First-principles data

SnPtS4 (space group P2/m) | LDA | average electron effective mass 0.46 mₑ